{"formula": "B-niobia", "case": "N_O, 8f (0.11, 0.45, 0.97)", "xc": "r2SCAN with HSE06 band edges", "emission width at 300 K (electron capture at charge 0) [eV]": 0.62}
{"formula": "alpha-trisilicon tetranitride", "sg": "P31c, #159", "case": "Si_i", "xc": "HSE06 hybrid DFT", "emission width at 300 K (electron capture at charge +2) [eV]": 0.62}
{"formula": "praseodymium oxide bromide (PrOBr)", "sg": "P4/nmm, #129", "case": "V_O", "xc": "r2SCAN+rVV10 with HSE06 band edges", "remark": "further charges may be stable", "emission width at 300 K (electron capture at charge +2) [eV]": 0.49}
{"formula": "Mg2B24C", "sg": "P-4n2, #118", "case": "Al_C", "xc": "r2SCAN with HSE06 band edges", "remark": "further charges may be stable", "emission width at 300 K (hole capture at charge -1) [eV]": 0.38}
{"formula": "silver indium ditelluride (AgInTe2)", "sg": "I-42d, #122", "case": "In_Te", "xc": "r2SCAN+rVV10 with HSE06 band edges", "emission width at 300 K (hole capture at charge 0) [eV]": 0.20}
{"formula": "molybdenite (molybdenum(IV) sulfide)", "sg": "P63/mmc, #194", "case": "Cl_S", "xc": "HSE06 hybrid DFT", "emission width at 300 K (hole capture at charge 0) [eV]": 0.30}
{"formula": "zinc-blende magnesium selenide", "sg": "F-43m, #216", "case": "As_Se", "xc": "r2SCAN+rVV10 with HSE06 band edges", "emission width at 300 K (electron capture at charge 0) [eV]": 0.43}
{"formula": "TiSn2O4", "sg": "P42/mbc, #135", "case": "F_O, Wyckoff site 8h, x = 0.1, y = 0.62, z = 0", "xc": "r2SCAN with HSE06 band edges", "emission width at 300 K (hole capture at charge 0) [eV]": 0.49}
{"formula": "chalcopyrite magnesium germanium diarsenide", "case": "As_Ge", "xc": "r2SCAN with HSE06 band edges", "emission width at 300 K (hole capture at charge 0) [eV]": 0.23}
{"formula": "ilmenite magnesium metastannate", "case": "Li_Mg", "xc": "r2SCAN with HSE06 band edges", "emission width at 300 K (electron capture at charge 0) [eV]": 0.66}
{"formula": "YScO3", "sg": "Ibca", "case": "N on O's site, site 16f at 0.12 0.11 0.16", "xc": "r2SCAN with HSE06 band edges", "emission width at 300 K (electron capture at charge 0) [eV]": 0.67}
{"formula": "Ba2Ti4O9F2", "sg": "C2/m, #12", "case": "O_F", "xc": "r2SCAN with HSE06 band edges", "remark": "further charges may be stable", "emission width at 300 K (electron capture at charge 0) [eV]": 0.71}
{"formula": "MgMoO4·H2O", "sg": "P-1, #2", "case": "Mo_Mg", "xc": "r2SCAN with HSE06 band edges", "emission width at 300 K (electron capture at charge +2) [eV]": 0.66}
{"formula": "B1 barium sulphide", "case": "Eu_Ba", "xc": "r2SCAN+rVV10 with HSE06 band edges", "remark": "further charges may be stable", "emission width at 300 K (electron capture at charge +1) [eV]": 0.37}
{"formula": "B-tantalum(V) oxide", "case": "Ga_Ta", "xc": "HSE06 hybrid DFT", "remark": "further charges may be stable", "emission width at 300 K (electron capture at charge -1) [eV]": 0.82}
{"formula": "GeSiSe3", "sg": "C2/m", "case": "F on Se's site, site 4i at 0.31 0 0.12", "xc": "r2SCAN+rVV10 with HSE06 band edges", "emission width at 300 K (electron capture at charge 0) [eV]": 0.34}
{"formula": "CaSn2F6", "sg": "P-1, #2", "case": "Ho_Ca", "xc": "r2SCAN+rVV10 with HSE06 band edges", "emission width at 300 K (hole capture at charge 0) [eV]": 0.64}
{"formula": "YSc3O6", "sg": "Ia-3, #206", "case": "Sc_i", "xc": "HSE06 hybrid DFT", "emission width at 300 K (hole capture at charge +2) [eV]": 0.56}
{"formula": "lutetium orthotantalate (LuTaO4)", "sg": "I41/a, #88", "case": "V_O", "xc": "r2SCAN with HSE06 band edges", "remark": "further charges may be stable", "emission width at 300 K (hole capture at charge +1) [eV]": 0.69}
{"formula": "Sr2CaO3", "sg": "P-3m1, #164", "case": "Fe_Ca", "xc": "r2SCAN with HSE06 band edges", "emission width at 300 K (hole capture at charge 0) [eV]": 0.63}
{"formula": "ordered Cd0.5Zn0.5S", "sg": "Pmc21, #26", "case": "V_Zn", "xc": "r2SCAN with HSE06 band edges", "remark": "further charges may be stable", "emission width at 300 K (electron capture at charge -1) [eV]": 0.34}
{"formula": "chalcopyrite silver gallium ditelluride", "case": "V_Te", "xc": "r2SCAN+rVV10 with HSE06 band edges", "emission width at 300 K (hole capture at charge -1) [eV]": 0.20}
{"formula": "ZrGe2O6", "sg": "C2/c, #15", "case": "Ge_Zr", "xc": "r2SCAN with HSE06 band edges", "emission width at 300 K (hole capture at charge -2) [eV]": 0.72}
{"formula": "BeZnSi2As4", "sg": "I-4, #82", "case": "Si_Be", "xc": "r2SCAN with HSE06 band edges", "remark": "further charges may be stable", "emission width at 300 K (hole capture at charge +1) [eV]": 0.29}